[r2SCAN] CuAl (Cmcm): superconducting temperature at other mu star (0.10) = 0.10 K, superconducting temperature at other mu star (0.16) = 0.00 K
[r2SCAN] Rh4AlSi3 (R3): superconducting temperature at other mu star (0.10) = 7.7 K, superconducting temperature at other mu star (0.16) = 4.1 K
[r2SCAN] Zr3ZnC (Cmcm, no. 63): superconducting temperature at other mu star (0.10) = 1.6 K, superconducting temperature at other mu star (0.16) = 0.42 K
[r2SCAN] YbIn2 (P63/mmc, no. 194): superconducting temperature at other mu star (0.10) = 0.00 K, superconducting temperature at other mu star (0.16) = 0.00 K
[r2SCAN] Mg4AuIn2 (I4/mmm, no. 139): superconducting temperature at other mu star (0.10) = 0.16 K, superconducting temperature at other mu star (0.16) = 0.00 K
[r2SCAN] ScNi4Si (Cmmm, no. 65): superconducting temperature at other mu star (0.10) = 0.11 K, superconducting temperature at other mu star (0.16) = 0.00 K
[r2SCAN] YPd3S4 (Pm-3n, no. 223): superconducting temperature at other mu star (0.10) = 3.3 K, superconducting temperature at other mu star (0.16) = 1.5 K
[r2SCAN] Ni3Ga7 (Im-3m, no. 229): superconducting temperature at other mu star (0.10) = 0.10 K, superconducting temperature at other mu star (0.16) = 0.00 K
[PBEsol + SOC] NiAs-type PtBi (P63/mmc): superconducting temperature at other mu star (0.10) = 1.2 K, superconducting temperature at other mu star (0.16) = 0.41 K
[r2SCAN] CoPdP (P4/nmm, no. 129): superconducting temperature at other mu star (0.10) = 0.00 K, superconducting temperature at other mu star (0.16) = 0.00 K
[r2SCAN] Sc3P2 (Pnma, no. 62): superconducting temperature at other mu star (0.10) = 0.00 K, superconducting temperature at other mu star (0.16) = 0.00 K
[r2SCAN] body-centered cubic V: superconducting temperature at other mu star (0.10) = 28 K, superconducting temperature at other mu star (0.16) = 22 K
[r2SCAN] D022 HfAl3: superconducting temperature at other mu star (0.10) = 0.00 K, superconducting temperature at other mu star (0.16) = 0.00 K
[r2SCAN] LuZnSn2 (P4/nmm, no. 129): superconducting temperature at other mu star (0.10) = 2.0 K, superconducting temperature at other mu star (0.16) = 0.91 K
[r2SCAN] Ca4PtGa3 (Pmm2): superconducting temperature at other mu star (0.10) = 0.42 K, superconducting temperature at other mu star (0.16) = 0.00 K
[r2SCAN] Y3Ag2Al7 (R-3m): superconducting temperature at other mu star (0.10) = 0.00 K, superconducting temperature at other mu star (0.16) = 0.00 K
[PBEsol + SOC] SrPtGe3 (I4mm, no. 107): superconducting temperature at other mu star (0.10) = 0.48 K, superconducting temperature at other mu star (0.16) = 0.00 K
[r2SCAN] SrRh6As4 (P-6m2, no. 187): superconducting temperature at other mu star (0.10) = 1.2 K, superconducting temperature at other mu star (0.16) = 0.26 K
[r2SCAN] C40 TiSi2 (P6222): superconducting temperature at other mu star (0.10) = 0.46 K, superconducting temperature at other mu star (0.16) = 0.00 K
[r2SCAN] LaPt (Cmcm): superconducting temperature at other mu star (0.10) = 0.68 K, superconducting temperature at other mu star (0.16) = 0.15 K
[r2SCAN] NbO (Pm-3m): superconducting temperature at other mu star (0.10) = 3.9 K, superconducting temperature at other mu star (0.16) = 1.3 K
[r2SCAN] L12 Cu3Ag (Pm-3m): superconducting temperature at other mu star (0.10) = 0.00 K, superconducting temperature at other mu star (0.16) = 0.00 K
[r2SCAN] Pt3Te2 (R32, no. 155): superconducting temperature at other mu star (0.10) = 0.00 K, superconducting temperature at other mu star (0.16) = 0.00 K
[r2SCAN] Sr2NiCuSb2 (P-6m2, no. 187): superconducting temperature at other mu star (0.10) = 0.00 K, superconducting temperature at other mu star (0.16) = 0.00 K